Compound; Space group; Case; Functional; Remark; Result
osmium silicide (OsSi); Pm-3m, #221; Os–vacancy pair on the Si sublattice; DFT (r2SCAN); "this method missed its lab check on diffusion in compounds; uses lower magnetic states in which it wasn't relaxed"; effective formation energy (stoichiometric crystal at 300 °C) 4.91 eV
SiHN(C(CH3)(NCH(CH3)2))(CH(CH3)2)* on Cu(111); -; -; RPBE//rev-vdW-DF2; the same calculation in rev-vdW-DF2 missed its lab check; formation energy (against CH4(g), NH3(g), SiH4(g) and H2(g)) 9.05 eV
parallel-aligned GaS homobilayer with AbbA-BccB stacking order; -; registry given bottom first, anions in caps; DFT (LDA); not checked against measurements; "valence band maximum relative to the vacuum above -6.076 eV; conduction band minimum relative to the vacuum above -4.118 eV"
interstitial H in amorphous In-Ga-Zn oxide (In:Ga:Zn = 1:1:2); -; 162-atom sample no. 3; DD-PBE0; "a learned potential made the glass; not checked against measurements"; "transition level below conduction band (+1/-1, between each charge's most stable site, counting only the hydride at -1) -0.53 eV; transition level below conduction band (+1/-1, between each charge's most stable site) -0.34 eV"
wurtzite CoO(0001) with 5.7 bridging OH per nm² (a model of cobalt's native oxide) versus amorphous HfO2 with 6.7 OH per nm²; -; "initial uptake of tetrakis(dimethylamido)hafnium after the inhibitor butanethiol (100 Pa; a layer with a one-molecule gap in each cell wherever it stays), partial pressure of the precursor: 10 Pa"; transition-state theory on optB88-vdW//r²SCAN+rVV10 (no better than guessing on published processes); "r2SCAN+rVV10 missed its lab check on sticking probabilities; first steps on ideal surfaces, not a film's selectivity; one patch of a glass that a learned potential made; this approach missed its lab check on selectivity; this method nearly closes the oxide's gap; uptake on HfO2 is rough; uptake on oxidised Co may be too low"; "log10 of the uptake rate on oxidised Co over that on HfO2 (150 °C) -45.4; log10 of the uptake rate on oxidised Co over that on HfO2 (250 °C) -38.5; log10 of the uptake rate on oxidised Co over that on HfO2 (350 °C) -33.3"
Si22C22O33H66 supercell representing low-k OSG (SiCOH) with one terminal methyl per Si; -; reaction Si-O + H2O → Si-OH + H-O of one molecule with one Si-O bond, attack on Si bonded to 3 O and 1 C, cleaving one typical 1.63 Å bond to O that bridges 2 Si at 130°; PBE0-D3(BJ) on r²SCAN+rVV10 geometries; "barely checked against measurements; the glass is a bond-switching model; probably about 0.2 eV too low, to judge by coupled cluster on molecules"; "transition-state energy (relative to the free gas and the empty glass) 1.33 eV; activation barrier (from the molecule's lowest state beside the bond) 1.71 eV"
reaction 3 RhCl(PF3)2(g) + 11 SiH3Cl(g) → Rh3Si4(s) + 6 PF3(g) + 7 SiCl2(g) + 33/2 H2(g); -; -; ωB97M(2) with measured sublimation enthalpies and rev-vdW-DF2's formation energy of the solid; the same calculation in ωB97M-V missed its lab check; reaction enthalpy at 298 K 1.70 eV
rhombohedral LaAlO3; R-3c; vacancy of O next to a vacancy of O, in its lowest form at each charge; DFT (r2SCAN); "rough, as the host's stress is far from linear; the supercell may bias an open shell's anisotropy; not checked against measurements"; "lowest principal value of the elastic dipole (positive if it expands the crystal) (charge +1, Fermi level at the valence band top) -3.5 eV; middle principal value of the elastic dipole (positive if it expands the crystal) (charge +1, Fermi level at the valence band top) -1.0 eV; highest principal value of the elastic dipole (positive if it expands the crystal) (charge +1, Fermi level at the valence band top) 0.0 eV"
amorphous SiO2 with 4.1 OH/nm²; -; "reaction O-H* + RuO4 → O-RuO3(OH)* at a full inhibitor layer of benzotriazole (bound by benzotriazole + OH* → C6H4N3* + H2O; 2.1 per nm²), at a gas pressure of 10 Pa, in a 1.45 nm² simulation cell"; transition-state theory on HSE06-D3(BJ)//r²SCAN+rVV10; "not checked against measurements; its electronic state is in doubt; one patch of a glass that a learned potential made; the product can fall back, so it assumes a further step that takes 1 s; the slab has a lower form; with estimated vibrations"; "log10 of the net rate per site in s⁻¹, ignoring competing reactions (150 °C) -23.7; log10 of the net rate per site in s⁻¹, ignoring competing reactions (250 °C) -21.5; log10 of the net rate per site in s⁻¹, ignoring competing reactions (350 °C) -20.0"
chd adsorbed on W(110); -; chd: 1,3-cyclohexadiene; optB88-vdW//rev-vdW-DF2; the same calculation in rev-vdW-DF2 missed its lab check on binding energies; "harmonic free energy of adsorption at 10 Pa (200 °C) -1.17 eV; harmonic free energy of adsorption at 10 Pa (300 °C) -0.88 eV; harmonic free energy of adsorption at 10 Pa (400 °C) -0.60 eV"
indium arsenide (InAs); F-43m, #216; slip by 1/2[1-10] on the (111) plane, shuffle set, n = 2×10²⁰ cm⁻³; LDA on r²SCAN geometries; not checked against measurements; unstable stacking fault energy (also relaxed sideways) 652 mJ/m²
gas-phase reaction GaH2(SMe) → GaH + MeSH; -; -; r²SCAN-D4//PBE0-D3(BJ); not checked against measurements; activation enthalpy at 298 K (one step) 202.6 kJ/mol
interstitial H in amorphous In-Ga oxide (In:Ga = 1:1); -; Fermi level at the conduction band minimum, against ½H2; hybrid DFT (HSE06); "a learned potential made the glass; the activation energy is too high, to judge by measurements"; standard deviation over samples of the lowest formation energy plus long-range migration barrier (charge +1) 0.10 eV
Rh-Rh contact between fcc (111) faces with interfacial B at 3.6 at/nm²; -; stack given from the bottom upwards, close-packed rows parallel, two leads in alignment; DFT (r2SCAN); "this method missed its lab check; an idealized interface; it has moments that may be an artifact"; work of separation (at the weakest cut) 4.34 J/m²
β-Ga2O3 (C2/m) with Ta on 4.17% of the Ga sites (1.6×10²¹ cm⁻³); -; periodic array of neutral dopants, site beside 6 O, at the undoped r2SCAN lattice, no spin-orbit coupling; TASK on r²SCAN geometries; "the same calculation in HSE06 missed its lab check; the band is ill-defined, so it's taken as rigid; dopant states pin the Fermi level, so the carrier count is an estimate"; "Fermi level above the valence band edge 5.273 eV; rise of the absorption edge 1.228 eV"
Si(001)-(2×1):H with a single Ge atom directly beneath the reaction site; -; "reaction Si3H8(g) + H* → SiH3* + Si2H6(g) (exchange with a surface group; the molecule's Si atom gives one of its own H atoms to the leaving group, and takes the surface's) at a surface Si atom, cell cross-section 2.36 nm² parallel to the surface"; ωB97M-V//r²SCAN+rVV10; not checked against measurements; "adsorption energy before reaction (negative if bound) -0.61 eV; reaction energy (from the separated reactants to the separated products) -0.27 eV; reaction energy (from the separated reactants to the adsorbed products, before desorption) -0.69 eV; desorption energy of the gaseous product 0.42 eV"
monoclinic P21/c ZrO2 co-doped with Lu (12.5%) and Ta (12.5%) on the cation sublattice; -; relaxed lattice parameters and positions (zero stress), one Zr24Lu4Ta4O64 SQS, no configurational averaging; DFT-PBEsol; not checked against measurements; "shortest edge of the pseudocubic cell 5.123 Å; middle edge of the pseudocubic cell 5.212 Å; longest edge of the pseudocubic cell 5.288 Å"
monoclinic P21/c HfO2 co-doped with In (6.25%) and Ta (6.25%) on the cation sublattice; -; relaxed lattice parameters and positions (zero stress), one Hf28In2Ta2O64 SQS, no configurational averaging; DFT-PBEsol; not checked against measurements; "shortest edge of the pseudocubic cell 5.096 Å; middle edge of the pseudocubic cell 5.173 Å; longest edge of the pseudocubic cell 5.272 Å"
amorphous indium gallium zinc oxide with an atomic ratio of In:Ga:Zn = 2:3:1; -; "O atom (bonded to 1 In and 2 Ga; 3.84 Å from the defect) at interstitial H (charge +1; as a hydroxyl; nearest metals Ga at 2.4 Å, In at 2.4 Å, Zn at 2.5 Å, Ga at 2.6 Å and Ga at 2.9 Å)"; DFT (r2SCAN); "such values missed their lab check; a learned potential made the glass"; "quadrupole coupling C_Q of ¹⁷O 4.18 MHz; field-gradient asymmetry η 0.66"
gas-phase dissociative electron attachment e⁻ + Al(CH2SiMe3)Cl2 → Al(CH2SiMe3)Cl⁻ + Cl; -; -; PBE0-D3(BJ)//ωB97X-D3(BJ); not checked against measurements; thermochemical threshold energy at 0 K 3.45 eV
gas-phase reaction Sn(tBu)Cl3 → SnCl3 + tBu; -; -; PBE0-D3(BJ); -; "Sn-C distance to the leaving ligand in the reactant 2.167 Å; total Wiberg-Mayer bond order to the leaving ligand 0.77; relaxed force constant of the bond that breaks 176 N/m; Bader charge on the leaving ligand in the reactant -0.15 e; electronic dissociation energy to unrelaxed fragments 276 kJ/mol"
RuSi; Pm-3m; free-standing 0.47 nm diameter [100] nanowire, 4 atoms per repeat, as Ru2Si2; RPBE on rescaled r²SCAN geometries; not checked against measurements; "excess energy over the bulk crystal (0 K) 1.517 eV/atom; excess energy per nominal surface area (0 K) 2.23 J/m²"
otherwise H-covered Si(110); -; band of the bend of SiH bonded to three Si (2 modes per cell) at the reacting site after the step NH3(g) → NH2* + H* (at two bonded surface atoms (bare Si and bare Si)), 1.3 nm² cell; r²SCAN+rVV10; "not checked against measurements; this method's intensities are noisy on Si and Ge, and weak ones by twofold or more; the product may have lower forms"; infrared intensity (per cell, field normal to the surface) 1.8 km/mol
a-Al2O3-coated a-SiO2; -; "O atom (bonded to 2 Si at 1.77 to 1.79 Å and 1 Al at 1.91 Å; 4.6 Å from the defect's centre; 0.4 Å into the amorphous Al2O3 from the interface) at an O vacancy (charge +2; 0.6 Å into the amorphous Al2O3 from the interface) in a stack"; r²SCAN ΔSCF on HSE06 geometries; "atoms' shifts narrowly missed their lab check; one small model of the interface"; core-level O 1s binding-energy shift (relative to the mean line inside the amorphous Al2O3 without the defect) 3.00 eV
2H-AlN; -; Bi incorporated on the Al sublattice, in the q = +2 charge state; DFT-PBEsol; from a small supercell, whose images affect the defect strongly; "distance from Bi to N (the 3 nearest N) 2.09 Å; stretching force constant between Bi and N (the 3 nearest N) 14.5 eV/Å²; distance from Bi to N (the 4th nearest N) 2.12 Å; stretching force constant between Bi and N (the 4th nearest N) 12.2 eV/Å²"
O_i in a-InGaZnO4 (quench rate 270 K/ps); -; at a site where it rests at charge 0 as a peroxide ion, with O bonded to In at 2.16 Å, In at 2.19 Å, Zn at 2.37 Å, and O bonded to Zn at 1.96 Å, Zn at 2.06 Å; hybrid DFT (HSE06); "a learned potential made the glass; not checked against measurements, and a related check on crystals missed; the RPA puts such levels lower in energy; one site in one model"; transition level below conduction band (0/-2) 0.89 eV
amorphous Al2O3 with 7.2 OH groups/nm²; -; "O atom (bonded to H and C; donating an H bond to O) of intact adsorbed acetic acid, at a coverage of 0.90/nm²"; r²SCAN on r²SCAN+rVV10 geometries; "one small patch, and a learned potential made the glass; the surface is metastable, as it has a lower form"; "Bader charge of O (ground state) -1.23 e; Bader charge of O (with the core hole, counting its charge) -0.72 e; adsorbate's gain of Bader electrons with the core hole (which overstates the charge transfer) 0.14"
intermediate of the gas-phase ligand exchange WF6 + Al(N(CH3)2)3 → W(N(CH3)2)F5 + Al(N(CH3)2)2F; -; singlet, with both the reactant and the product bonds; PBE0-D3(BJ)//ωB97X-D3(BJ); not checked against measurements; enthalpy at 298 K relative to the separated reactants -110.6 kJ/mol
surface decomposition of CH2C* to CHC* + H* on the Si termination of NbSi2(10-12); -; -; optB88-vdW//rev-vdW-DF2; the same calculation in rev-vdW-DF2 missed its lab check; activation barrier from the adsorbed reactant 0.76 eV
4H-SiC (P63mc) with N on 1.56% of the Si sites (7.6×10²⁰ cm⁻³); -; periodic array of neutral dopants, site beside 4 C (quasi-cubic), at the undoped r2SCAN lattice, site symmetry m, no spin-orbit coupling; LAK on r²SCAN geometries; "not checked against measurements; another form is close in energy, and other methods may prefer it; the valence band edge is ill-defined"; "computed mean energy of the lowest minority-spin impurity band in the gap (above the valence band edge) 0.32 eV; computed bottom of the lowest minority-spin impurity band in the gap (above the valence band edge) 0.19 eV; computed top of the lowest minority-spin impurity band in the gap (above the valence band edge) 0.50 eV; filling of the lowest minority-spin impurity band in the gap 100 %; share on N of the lowest minority-spin impurity band in the gap 21 %; share on N's neighbors of the lowest minority-spin impurity band in the gap 25 %"
an isolated pair of neutral Li and Ni atoms; -; lowest electronic state found; scalar-relativistic r²SCAN; -; "highest occupied orbital energy (0.07 Å apart) -3.53 eV; highest occupied orbital energy (0.1 Å apart) -3.39 eV; highest occupied orbital energy (0.125 Å apart) -3.32 eV; highest occupied orbital energy (0.15 Å apart) -3.29 eV; highest occupied orbital energy (0.2 Å apart) -3.27 eV; highest occupied orbital energy (0.25 Å apart) -3.28 eV"
bare Pt(111) slab; -; "reaction Mo(cht)(CO)3 → C10H7MoO3* + H* (by C-H scission; Mo(cht)(CO)3 = tricarbonyl(cycloheptatriene)molybdenum), at a gas pressure of 10 Pa, in a 1.07 nm² simulation cell"; transition-state theory on rev-vdW-DF2//r²SCAN+rVV10; "this method missed its lab check on sticking probabilities; a lower, reacted state exists; assumes that the H is carried off; crowded by its periodic images; its electronic state is in doubt; the adsorbed molecule has a nearly broken bond"; "log10 of the net rate per site in s⁻¹, ignoring competing reactions (150 °C) 1.5; log10 of the net rate per site in s⁻¹, ignoring competing reactions (250 °C) 3.7; log10 of the net rate per site in s⁻¹, ignoring competing reactions (350 °C) 4.1; log10 of the net rate per site in s⁻¹, ignoring competing reactions (450 °C) 4.1"